CsTlNi2Cr3O12 (space group P213), temperature: 300 | Boltzmann equation in r2SCAN+U (remark: without scattering by spins) | Tr(κph)/3 at 300 K from the phonon Boltzmann equation at the r2SCAN+U level: 0.65 W/mK | lattice thermal conductivity along the least conductive direction at 300 K (BTE, r2SCAN+U): 0.65 W/mK | r2SCAN+U Boltzmann-transport phonon thermal conductivity anisotropy factor (highest/lowest direction) at T = 300 K: 1.00
Cu₃BeTe₄ (copper beryllium telluride) (space group I-42m), spin-orbit: if heavy | the Boltzmann equation for a metal (on r2SCAN's electron-phonon coupling, with PBEsol's spin-orbit correction) | phonon-limited electrical resistivity at 300 K (r2SCAN, including any spin-orbit correction): 36.58 μΩ-cm | phonon-limited resistivity at 300 K along the most conductive direction (r2SCAN, with any spin-orbit correction): 35.11 μΩ-cm | maximum-to-minimum directional resistivity ratio from r2SCAN with any spin-orbit coupling correction: 1.06 | electron MFP at 300 K (r²SCAN, incl. SOC correction if any): 7.4 nm | electron momentum relaxation time at 300 K (Drude model): 12.0 fs | 300 K resistivity of 8-nm-wide square nanowires from r2SCAN, corrected for spin-orbit interaction where applicable: 67.7 μΩ-cm
CeHf₇O₁₆ (cerium hafnium oxide) (space group P-1) | HSE06, with r2SCAN's spin-orbit correction | calculated absorber energy bandgap (Eg) in the photodiode: 3.75 eV
CoGaB₂O₆ (space group C2/c) | r2SCAN+U | heat of formation: -2.14 eV atom⁻¹
Sr₂AgInAsPH₂ (space group Pmna) | r2SCAN | bulk modulus K: 46 GPa
intermetallic Lu₃Sc₄MgIr₈ (space group P4/mmm) | r2SCAN | average volume per atom: 17.1 Å^3/atom
Tl₂Ba₂Mg₁₁Sb₂F₃₄ (space group P-1) | r2SCAN | largest principal value of the lattice thermal conductivity tensor at 300 K calculated with the r²SCAN functional: 1.32 W/mK
NdAsSe (space group Imm2) | HSE06 (remark: 4f levels left out) | calculated smallest direct gap: 0.43 eV
ScRhSe₃ (scandium rhodium selenide) (space group R3c) | HSE06 | calculated VBM–CBM gap: 0.49 eV
Ba₄As₂Se (space group I-42d) | r2SCAN+rVV10 | rigidity modulus: 21 GPa | elastic modulus: 53 GPa
Ti₃Nb₉AlSb₃ (titanium niobium aluminum antimonide) (space group R3) | r2SCAN+rVV10 | net spin moment: 0.00 μB/atom
intermetallic TaPdPt₂(201) surface (space group P2₁/m) | r2SCAN | surface energy σ: 2.27 J m⁻²
Sc₄SbSeI₄(001) surface (space group P2/m) | r2SCAN | surface energy σ: 0.03 J m⁻²
Sc₂PbC (scandium lead carbide) (space group R-3m) | PBEsol | heat of formation: -0.66 eV atom⁻¹
intermetallic Ni₂Ir (space group Cmcm) | r2SCAN | mean interband contribution to Im ε between 800 and 2500 nm: 78.1 | volume-normalized absorption cross-section of a small spherical particle in water, averaged over λ = 700–1350 nm: 2.6 μm² per μm³ | volume-normalized absorption cross-section of a small spherical particle in water, averaged over λ = 400–700 nm: 9.3 μm² per μm³
SrIr₂As₂ (strontium iridium arsenide) (space group I4/mmm), (103) face | r2SCAN | surface energy σ: 0.63 J m⁻²
Nb₂O₃F₃ (space group C2/c) | G0W0@r2SCAN | band narrowing at EF from r2SCAN to G0W0: 5 % | G0W0 occupied bandwidth (r2SCAN starting point): 0.45 eV | quasiparticle residue ZF at the Fermi surface in G₀W₀ starting from r2SCAN: 0.57
CuAgAsP₃ (space group P2₁/c) | r2SCAN+rVV10 | crystallographic density Dx: 5.27 g/cm^3 | atomization energy per atom: 3.57 eV atom⁻¹
Li12B4O3N (space group R3m), no spin | r2SCAN | average volume per atom: 9.5 Å^3/atom
Ba3CeSe7 (space group Imm2) | AMSET without the carriers' screening of phonons (r2SCAN's bands fitted to HSE06's, with spin-orbit coupling) | electron mobility at 600 K (AMSET): 0.0 cm2/V·s | maximum n-type power factor at 600 K (AMSET): 0.4 μW/(cm K²) | AMSET thermopower at n = 10¹⁹ cm⁻³ and T = 600 K: -557 μV/K | ZT at optimal n-type doping (T = 600 K, assumed κL): 0.02 | AMSET electron mobility along the second-best axis at 600 K: 0.0 cm2/V·s | electron POP scattering rate at 600 K (undoped crystal): 1115.2 per ps
Li₂Pd₂H₃ (lithium palladium hydride) (space group Cmmm) | a learned potential, on a structure that the potential relaxed and DFT didn't | MLIP-relaxed volume (no DFT relaxation): 8.76 Å^3/atom | MLIP formation energy (MLIP-relaxed structure, no DFT relaxation): -0.324 eV atom⁻¹ | energy relative to competing phases from a machine-learning potential, on a geometry optimized with the potential but not with DFT: 47 meV atom⁻¹
Na₂Cr₃Hf₄Si₃O₂₄ (space group P-1) | HSE06 | calculated VBM–CBM gap: 1.13 eV
HfSnO4 (space group Cmmm) | r2SCAN | bulk modulus K: 216 GPa
Mn₈InSn₃S₁₆ (manganese indium tin sulfide) (space group Pmmm), (101) face | r2SCAN | surface energy σ: 0.39 J m⁻²